underdense amorphous InGaZnO4 of density 4.75 g/cm³, O atom (bonded to 2 In and 2 Zn; 3.33 Å from the defect) at an O vacancy holding one H (charge -1; as H on metal; the missing O was bonded to 2 In and 1 Ga; nearest metals Ga at 1.9 Å, In at 2.0 Å, In at 2.2 Å, Zn at 3.3 Å and Zn at 3.4 Å) / DFT (r2SCAN) (remark: not checked against measurements; a learned potential made the glass; the structure isn't a minimum in HSE06; metals trap two of the electrons, and in HSE06 such forms are almost never as stable as charge +1; without the cell's charged background, about 0.2 eV higher per unit of positive charge; with the core hole its sign may differ) / initial-state O 1s core-level shift (CLS) from the mean O binding energy in the defect-free film: -0.55 eV / initial-state O 1s core-level binding energy shift relative to the same atom in the defect-free structure: -0.29 eV
gaseous ZrCl3(NH2), name: amidotrichlorozirconium / ωB97X-D3(BJ) / net Hirshfeld charge on the Zr atom: 0.67 e / Hirshfeld charge q(Cl) per atom: -0.19 e / Hirshfeld charge of the amido ligand: -0.10 e
pristine TiN(100), reaction [CH3S]* + MoCl5 → Cl* + [CH3S]MoCl4* at a full inhibitor layer of methanethiol (bound by MeSH → CH3S* + ½ H2; 6.2 per nm²), less one molecule per cell,, 10 Pa gas pressure, 1.78 nm² cell / transition-state theory on optB88-vdW//r2SCAN+rVV10 (remark: not checked against measurements; from a constrained structure, not a true saddle; in the adsorbed product the ligand only bridges to the surface; its electronic state is in doubt; the adsorbed precursor is ionized, so this holds only at about one per cell; the product can fall back, so it assumes a further step that takes 1 s; the top may be a constrained point on the way into the layer; with estimated vibrations) / log10 of the site-normalised net rate (s⁻¹) at 250 °C, parallel reactions not considered: 3.8 / log10 of the site-normalised net rate (s⁻¹) at 400 °C, parallel reactions not considered: -0.2 / log10 of the site-normalised net rate (s⁻¹) at 550 °C, parallel reactions not considered: -2.8
bare Si(001)-2×1 surface, reaction H2O(g) → OH* + H* (dissociative adsorption) at the two atoms of one dimer (bare Si and bare Si), 2.36 nm² simulation cell / rev-vdW-DF2//r2SCAN+rVV10 (remark: not checked against measurements) / adsorption energy before reaction (negative if bound): -0.79 eV / product energy referenced to the separated reactants: -2.41 eV
dissociative ionization of gaseous ZrI2 into ZrI + I⁺ + 2 e⁻ by electron impact / PBE0-D3(BJ)//ωB97X-D3(BJ) (remark: not checked against measurements; includes a large, rough spin-orbit shift; a ground state's spin is unsure) / 0 K thermochemical threshold energy: 14.20 eV
single Rh adatom on a free-standing pristine 1H-MoTe2 monolayer / HSE06+rVV10 on r2SCAN+rVV10 geometries (remark: the same calculation in r2SCAN+rVV10 missed its lab check) / E_ads at the most favorable site, referenced to the isolated atom, positive for binding: 4.14 eV / energy of the transition state for crossing the sheet, with the free atom as zero: -1.82 eV
NH3 adsorbed on α-cristobalite SiO2(101) with 4.9 Cl per nm², coverage 0.61 per nm², intact / rev-vdW-DF2//r2SCAN+rVV10 (remark: not checked against measurements) / electronic adsorption energy ΔE_ads, exothermic negative: -0.23 eV
monoclinic hafnium oxide, interstitial H complexed with O-site C, O site, CN = 3 (Hf), d_avg = 2.08 Å, M = 0 μB (q = +3), 1 μB (q = +2), metastable at q = +3 / DFT (r2SCAN) (remark: it has rearranged away from the named sites; one charge is never the lowest (negative U); such values missed their lab check) / E(q = +3, Req of q = +2) − E(q = +3, Req of q = +3): 1.75 eV
wurtzite Ga0.75Sc0.25N doped with 25% Al on the cation sites, unstressed, disorder represented by a single Ga24Sc12Al12N48 quasirandom cell / DFT (LDA) (remark: the same calculation in r2SCAN+rVV10 missed its lab check) / electronic dielectric constant in the basal plane: 5.73 / ε∞,∥: 5.93
bare Ru(0001), reaction [C7H5O]* + Hf(NMe2)4 → NMe2* + [C7H5O]Hf(NMe2)3* (Hf(NMe2)4 = tetrakis(dimethylamido)hafnium) at a full inhibitor layer of benzaldehyde (bound by benzaldehyde → C7H5O* + ½ H2; 2.5 per nm²), less one molecule per cell,, 1.57 nm² cell, gas at 10 Pa / transition-state theory on r2SCAN+rVV10 (remark: not checked against measurements; from a constrained structure, not a true saddle; the true top may be higher; with estimated vibrations) / activation energy for reaction out of the adsorbed state from the Arrhenius equation at 250 °C: 0.03 eV / log10 of the first-order pre-exponential factor for reaction of the adsorbed species in s⁻¹ at 250 °C: 13.1 / log10[k(250 °C)/s⁻¹] for the adsorbed precursor state reacting: 12.8 / log10 of the backward rate constant (s⁻¹) at 250 °C: 2.7 / log10(forward TOF / s⁻¹) at 250 °C, without the back reaction: 3.0
L10 PdZn in P4/mmm, r2SCAN structure / DFT (r2SCAN) / ballistic-limit conductance per cross-sectional area, current crossing the (001) plane: 0.923 ×10¹⁵ S/m² / ballistic-limit conductance per cross-sectional area, current crossing the (100) plane: 0.626 ×10¹⁵ S/m² / ballistic-limit conductance per cross-sectional area, current crossing the (110) plane: 0.535 ×10¹⁵ S/m² / ballistic-limit conductance per cross-sectional area, current crossing the (101) plane: 0.700 ×10¹⁵ S/m² / ballistic-limit conductance per cross-sectional area, current crossing the (111) plane: 0.662 ×10¹⁵ S/m²
monoclinic HfO2(001) on amorphous SiO2, O atom (bonded to 1 Si at 1.67 Å and 2 Hf at 2.12 to 2.32 Å; 3.0 Å from the defect's centre; 0.5 Å into the monoclinic HfO2 from the interface) at an O vacancy (charge 0; 1.8 Å into the monoclinic HfO2 from the interface) in a stack / HSE06 ΔSCF (remark: atoms' shifts narrowly missed their lab check; one small model of the interface) / EB(O 1s) − mean EB(O 1s, interior of defect-free monoclinic HfO2): 0.96 eV
Cu(111)-supported Pd4 cluster, minimum-energy surface-parallel geometry / r2SCAN+rVV10 / closest Pd···Pd contact within the cluster: 2.71 angstrom / shortest adsorbate–Cu(surface) distance: 2.45 angstrom / Bader net charge on the supported cluster (positive = electron-deficient): -0.67 e / cluster net spin magnetic moment from Hirshfeld analysis: 0.0 μB / cluster adhesion energy referenced to the unrelaxed gas-phase cluster in its supported shape (positive means bound): 9.69 eV
Rh cluster of 6 atoms on the hydroxylated α-Al2O3(0001) surface, with 15.3 bridging OH per nm², unreacted with the surface / r2SCAN+rVV10 (remark: this method missed its lab check; the flat form isn't level) / energy of the heaped or upright form less the flat-lying form: -2.59 eV
8-formula-unit BaTiO3 perovskite supercell with 1 Hf substituted for Ti, stress-free R3m reference state, axes apc ≤ bpc ≤ cpc, monodomain at 0 K, fixed-strain boundary conditions / DFT (PBEsol) (remark: the same calculation in r2SCAN+rVV10 missed its lab check; the cell is polar, so this may be a frozen ferroelectric's response) / dielectric constant along c between fields of ±1 MV/cm: 46.9 / induced polarization at 1 MV/cm in the stiffer direction along the c axis: 3.56 μC cm⁻² / stored energy density at 1 MV/cm along c (stiffer field polarity): 1.73 J/cm³ / field-induced polarization at 1 MV/cm along c (softer field polarity): 4.57 μC cm⁻² / ESD at 1 MV/cm (along c, softer polarity): 2.42 J/cm³
outward migration of hydrogen at the Mo(321) stepped surface, the most weakly bound atom of an adsorbed layer of 14.4 H atoms/nm² (8 per cell), with the others left on the surface, from its most stable site 2.15 to 4.3 Å deep to that up to 2.15 Å deep, no tunneling / BEEF-vdW + harmonic transition-state theory on rescaled rev-vdW-DF2 geometries and vibrations (remark: not checked against measurements) / log10 k (k in s⁻¹) at 200 °C: 10.5 / log10 k (k in s⁻¹) at 300 °C: 11.0 / log10 k (k in s⁻¹) at 400 °C: 11.4
NiCl2 (10-14) surface, reaction Ni(C2H5)2* → Ni vacancy + Ni(C2H5)2(g) at a top Ni atom (originally bonded to 5 Cl), in-plane supercell area: 1.44 nm2 / rev-vdW-DF2//r2SCAN+rVV10 (remark: not checked against measurements; includes a rearrangement of the surface; its electronic state is in doubt) / E_des of the etch product: 2.05 eV
Si-terminated bare CoSi2(111) surface (outermost trilayer Si-Co-Si), surface Si atom (bonded to 3 Co and 2 Si, and to O of the adsorbate; level with the adsorbate-free surface's top heavy atom) beside reacted acetic acid (split into C2H3O (on Co and Si) and OH (on Si)), surface concentration Γ = 0.91 nm⁻² / PBEsol ΔSCF on r2SCAN+rVV10 geometries (remark: its lab check passed, but had no case like this; other products may be lower) / BE(Si 2p3/2) relative to the Fermi edge with single-line experimental calibration: 99.82 eV / Si 2p3/2 BE shift from the substrate signal: 0.24 eV
non-crystalline Ga-Zn oxide of metal composition Ga:Zn = 1:5, O atom (bonded to 4 Zn; 3.94 Å from the defect) at interstitial H (charge -1; as H on metal; nearest metals Zn at 1.7 Å, Zn at 1.8 Å, Zn at 2.6 Å, Zn at 3.3 Å and Zn at 3.3 Å) / HSE06 on r2SCAN geometries (remark: such values missed their lab check; a learned potential made the glass; usually not the lowest form at this charge) / ¹⁷O QCC (C_Q): 2.76 MHz
Pca2₁ Hf0.5Zr0.5O2 with 6.25% Sr on cation sites, compensated by vacancies on 3.12% of O sites, (001)-oriented film, ε = 0% (biaxial), one Hf15Zr15Sr2O62 special quasirandom structure, monodomain, x1 along the long cell axis, x3 along P referenced to fluorite / DFT (LDA) (remark: not checked against measurements) / piezoelectric modulus d33,f of a laterally clamped film along the surface normal: -4.55 pm/V
an isolated pair of neutral H and Ru atoms, lowest electronic state found, relative to the separate atoms / scalar-relativistic Hartree-Fock (remark: not checked against measurements) / two-body interaction energy at 0.6 Å separation: 60.46 eV / two-body interaction energy at 0.7 Å separation: 34.26 eV / two-body interaction energy at 0.8 Å separation: 19.77 eV / two-body interaction energy at 0.9 Å separation: 11.38 eV / two-body interaction energy at 1 Å separation: 6.334 eV / two-body interaction energy at 1.1 Å separation: 3.222 eV
bare W(110), C atom (in C6H6N; bonded to H and 2 C, and to W of the surface; C-C 1.46 to 1.47 Å, C-surface W 2.18 Å; one of 3 alike) of the adsorbed product of the step aniline → NHPh* + H* (aniline dissociates at a bond to H), coverage 0.88 per nm² / PBEsol ΔSCF on r2SCAN+rVV10 geometries (remark: its lab check passed, but had no case like this; the product may have lower forms) / BE(C 1s) relative to the Fermi edge with single-line experimental calibration: 284.07 eV
Pca2₁ HfO2 with 6.25% Sc on cation sites, compensated by vacancies on 1.56% of O sites, unstressed, disorder represented by a single Hf30Sc2O63 quasirandom cell / DFT (PBEsol) (remark: not checked against measurements) / unit-cell dimension a: 5.221 angstrom / unit-cell dimension along the b axis: 5.017 angstrom / lattice constant c: 5.053 angstrom
isolated system of one neutral neon atom and one neutral gold atom, for the lowest state found, signed by the polarity of the gold end / scalar-relativistic r2SCAN / dipole moment function μ(R) at R = 1.2 Å: -6.44 D / dipole moment function μ(R) at R = 1.3 Å: -5.16 D / dipole moment function μ(R) at R = 1.4 Å: -4.29 D / dipole moment function μ(R) at R = 1.5 Å: -3.66 D / dipole moment function μ(R) at R = 1.6 Å: -3.17 D / dipole moment function μ(R) at R = 1.8 Å: -2.40 D
gas-phase ligand exchange Ru(EtCp)2 + Al(CH3)3 → Ru(EtCp)(CH3) + Al(EtCp)(CH3)2 / r2SCAN-D4//ωB97X-D3(BJ) (remark: not checked against measurements) / enthalpy change of the reaction at 298 K: 290.9 kJ/mol
non-crystalline In-Ga oxide of metal composition In:Ga = 1:2, In atom (bonded to 6 O; to 5 O without the defect; 3.14 Å from the defect) at interstitial H (charge +1; as a hydroxyl; nearest metals Ga at 2.5 Å, In at 2.6 Å, In at 2.6 Å, In at 2.9 Å and In at 2.9 Å) / LAK on r2SCAN geometries (remark: such values missed their lab check, which had only other elements; a learned potential made the glass; includes a lasting rearrangement of the glass) / ¹¹⁵In nuclear quadrupole coupling constant (C_Q): 111 MHz
a free-standing (101) film of 7 cation layers cut from monoclinic (P21/c) Hf0.5Zr0.5O2, Hf and Zr in alternate planes, bare / r2SCAN+rVV10 (remark: not checked against measurements) / surface stress along the 5.21 Å cell edge (tensile positive): 1.72 N/m / in-plane surface stress normal to the 5.21 Å lattice vector (positive = tensile): -0.11 N/m / magnitude of the surface shear stress along the 5.21 Å cell edge: 1.22 N/m
amorphous 4:1:1 indium-gallium-zinc oxide, without defects / LAK on r2SCAN geometries (remark: such values missed their lab check, which had only other elements; a learned potential made the glass) / mean absolute C_Q(¹¹⁵In), avg. of 4 quenched samples: 196 MHz / average magnitude of the ¹¹⁵In quadrupole coupling constant C_Q, lowest of 4 melt-quenched structures: 193 MHz / mean absolute ¹¹⁵In quadrupolar coupling constant C_Q (maximum of 4 quenched samples): 206 MHz / scatter (1σ) of the mean size of the quadrupole coupling C_Q of ¹¹⁵In (over 4 quenched samples): 6 MHz
osmium in P63/mmc, No. 194, freestanding 0.47-nm-thick (10-10)-oriented thin film, 4 atomic layers, Os termination top and bottom, bulk-truncated d12 = 0.79 Å / RPBE on rescaled r2SCAN geometries (remark: not checked against measurements) / energy ΔE above the bulk crystalline phase (T = 0 K): 1.112 eV/atom / (E − E_bulk)/A at 0 K (A the nominal surface area): 2.96 J/m2
B in place of one Si atom in the top plane of the Si-terminated hexagonal MoSi2(10-11) surface, B relaxes off the site / rev-vdW-DF2 (remark: this method missed its lab check on pure metals; metastable, as a structure with a displaced host atom lies lower) / ΔE for host + BH3(g) → host with B in place of one Si + 3/2 H2(g) + Si(s): 0.13 eV / ΔE_seg (this site minus the equivalent site at 4.5 Å depth): -0.22 eV
gas-phase reaction TiCp(NMe2)3 + HF → TiCpF(NMe2)2 + HNMe2 / ωB97M-V//PBE0-D3(BJ) (remark: not checked against measurements; the reactants first form a complex; the barrier from the reactants' complex may be much higher) / Δ‡H (one step, 298 K, from separated reactants): -34.6 kJ/mol / single-step activation free energy from separated reactants at 298 K and 1 bar: 16 kJ/mol / single-step activation free energy from separated reactants at 500 K and 1 bar: 51 kJ/mol / single-step activation free energy from separated reactants at 700 K and 1 bar: 86 kJ/mol
prereaction complex for Si(OCH3)3(CH2CH2CH3)(g) + Si(O)(OSiH3)3(g) → Si(OCH3)3(CH2CH2CH2)(g) + Si(OH)(OSiH3)3(g), doublet; second reactant: a molecular model of a non-bridging oxygen, which is an Si-O radical; surface modeled: silica / PW6B95-D3(BJ)//ωB97X-D3(BJ) (remark: not checked against measurements) / relative enthalpy at 298 K (vs. separated reactants): -44.6 kJ/mol